Calculated properties

* In₂AgYb₃ (P3̄m1): r²SCAN ρ_calc 9.17 g/cm³, energy relative to competing phases 0 meV atom⁻¹, cohesive energy of the solid 2.82 eV atom⁻¹, density of states at the Fermi level 0.77 per eV per atom
* Cs2Pt3Te2O12 (P-1): r²SCAN ρ_calc 6.04 g/cm³, energy relative to competing phases -3 meV atom⁻¹
* Y₂SrTe₄ (P2/m): r2SCAN+rVV10 ρ_calc 5.06 g/cm³, energy relative to competing phases 17 meV atom⁻¹, cohesive energy of the solid 4.72 eV atom⁻¹
* TiSnS3 (Pnma): r2SCAN+rVV10 ρ_calc 4.06 g/cm³, energy relative to competing phases -1 meV atom⁻¹, cohesive energy of the solid 4.64 eV atom⁻¹
* Tl₅Te₂I (I4/mcm): r2SCAN+rVV10 ρ_calc 8.49 g/cm³, energy relative to competing phases -18 meV atom⁻¹, cohesive energy of the solid 2.73 eV atom⁻¹
* AuBe5-type Ni₅Zr: r²SCAN ρ_calc 8.70 g/cm³, energy relative to competing phases 0 meV atom⁻¹, cohesive energy of the solid 5.13 eV atom⁻¹, density of states at the Fermi level 0.68 per eV per atom
* ordered K₀.₅Na₀.₅AgO₂ (Pmmn): r²SCAN ρ_calc 4.35 g/cm³, cohesive energy of the solid 3.13 eV atom⁻¹
* AcN (Fm-3m): optB88-vdW ρ_calc 9.46 g/cm³, density of states at the Fermi level 0.11 per eV per atom